First-principles data

With RPBE//rev-vdW-DF2, we obtain for the transfer of one chlorine atom from SiH₃Cl* to the surface, leaving SiH₃*, on NiSi(111) (Ni/Si-terminated, 1.7 preadsorbed CH₂CHCH₂/nm²) (slab area 1.16 × 10⁻¹⁴ cm² per cell) (remark: not checked against measurements) a reaction energy at infinite separation of the adsorbed species of -1.32 eV.
With RPBE//rev-vdW-DF2, we obtain for the reaction Hf(N(CH3)2)(NH3)(Cp)* → Hf(N(CH3)2)(NH2)(Cp)* + H* on Hf/N-terminated HfN(100) (remark: this method puts whole depositions too far uphill) a reaction energy at infinite separation of the adsorbed species of -2.01 eV.
Calculations on the reaction AlClI* → AlCl* + I* on Al/Cu-terminated η2-CuAl(001) (axes b < c < a) with RPBE//rev-vdW-DF2 (remark: this method puts whole depositions too far uphill) yield a reaction energy at infinite separation of the adsorbed species of -0.06 eV.
Calculations on the elementary step *CH₃Br → *CH₃ + *Br on the Si/Ti-terminated (131) facet of TiSi₂ (C54 structure, a < b < c) with r²SCAN+rVV10//rev-vdW-DF2 (remark: not checked against measurements) yield a reaction energy at infinite separation of the adsorbed species of -1.86 eV.
Calculations on the reaction Mg-O + HF → Mg-F + H-O of one molecule with one Mg-O bond in amorphous CaMgSi2O6 (at one 2.14 Å bond picked as typical, with the attacked Mg bonded to 4 O, and the leaving O to 1 Si and 3 Mg at angles of 88°, 116° and 133° to the bond) with r²SCAN+rVV10 (remark: this method missed its lab check on reaction energies; a learned potential made the glass; other bonds change too; the search is unsure in glasses with a metal; the molecule falls apart with no barrier) yield an overall reaction energy from the free gas molecule and guest-free glass to the product (negative if downhill) of -0.91 eV.
Calculations on the reaction AlH2* → AlH* + H* on Al/Ru-terminated RuAl(110) with r²SCAN+rVV10//rev-vdW-DF2 (remark: this method puts whole depositions too far uphill; the slab's lower magnetic state isn't used) yield a reaction energy at infinite separation of the adsorbed species of -0.18 eV.
Calculations on the etch step *Sn + *OH + HBr(g) → *Sn-Br + H2O(g) (HBr turning OH into H2O; once the site has reacted with 1 HBr) on clean rutile SnO₂(110) surface (simulation box with 1.29 nm² in-plane area) with rev-vdW-DF2//r²SCAN+rVV10 (remark: not checked against measurements; sensitive to the slab's thickness) yield a net energy change from isolated reactants to isolated products of 0.84 eV, a reaction energy from separated reactants to separated products at the most favorable site found of 0.04 eV and an energy of the adsorbed products relative to the separated reactants of -1.12 eV.
Calculations on the reaction Si-O + HCl → Si-Cl + H-O of one molecule with one Si-O bond in Zn₂SiO₄ (amorphous) (for cleavage of one typical Si–O bond of length 1.63 Å, Si center bound to 4 O, departing O bound to 1 Si and 2 Zn, angles at O of 122° and 129° to the bond) with r²SCAN+rVV10 (remark: this method missed its lab check on reaction energies; a learned potential made the glass; other bonds change too; the search is unsure in glasses with a metal; the molecule falls apart with no barrier) yield an overall reaction energy from the free gas molecule and guest-free glass to the product (negative if downhill) of 1.50 eV.
With r²SCAN+rVV10, we obtain for the reaction O-AlMeCl* + N2H4 → O-AlCl(NHNH2)* + CH4 (co-reactant's ligand exchange; following O-H* + AlMe2Cl → O-AlMeCl* + CH4; the grafted Al is bonded to one O and one OH of the surface) on α-cristobalite SiO2(101) with 4.9 single silanols per nm² (1.63 nm² cell) (remark: not checked against measurements) a net energy change from isolated reactants to isolated products of -0.83 eV, a reaction energy from separated reactants to separated products at the most favorable site found of -1.28 eV, a ΔE (separated reactants → adsorbed products, before desorption) of -1.01 eV and a volatile by-product desorption energy of 0.18 eV.
Calculations on the reaction SiClI* → SiCl* + I* on Co/Si-terminated CoSi2(110) with rev-vdW-DF2 (remark: not checked against measurements) yield a reaction energy at infinite separation of the adsorbed species of -0.63 eV.
With r²SCAN+rVV10, we obtain for the ligand transfer F* + AlCl(CH3)2 → Cl* + AlF(CH3)2, which hands Cl to a top Hf atom (originally bonded to 5 F and 3 O; already with 1 Cl in place of as many F) on fluorinated monoclinic HfO2(-111), with 18.3 F per nm² (1.31 nm² cell) (remark: not checked against measurements; the ligand ends on another atom; the starting surface has a lower form; the surface is metastable, as it has a lower form) a ΔE (most strongly bound state found → separated products) of 2.02 eV.
With rev-vdW-DF2, we obtain for the reaction cyclo[CH2CH2CH2CH2CH]* → cyclo[CH2CH2CH2CHCH]* + H* on Ir(100) (remark: not checked against measurements) a reaction energy at infinite separation of the adsorbed species of -0.69 eV.
With rev-vdW-DF2, we obtain for OCFO* → CFO* + O* on Cu(111) (remark: not checked against measurements) a reaction energy at infinite separation of the adsorbed species of 1.30 eV.
Calculations on HI(ads) → H(ads) + I(ads) over Mo(110) at 2.9 nm⁻² (CH₃)₃CN precoverage (slab area 1.75 × 10⁻¹⁴ cm² per cell) with rev-vdW-DF2 (remark: not checked against measurements) yield a reaction energy at infinite separation of the adsorbed species of -2.62 eV.
Calculations on the reaction SiBrI3* → SiBrI2* + I* on Si-terminated Mo5Si3(110) with RPBE//rev-vdW-DF2 (remark: not checked against measurements) yield a reaction energy at infinite separation of the adsorbed species of -0.36 eV.
With optB88-vdW//rev-vdW-DF2, we obtain for the reaction SiH₃Cl* → SiH₃* + Cl* on Si-terminated Mo₃Si(110) precovered with 3.0 CO per nm² (slab area 1.35 × 10⁻¹⁴ cm² per cell) (remark: not checked against measurements) a reaction energy at infinite separation of the adsorbed species of 0.06 eV.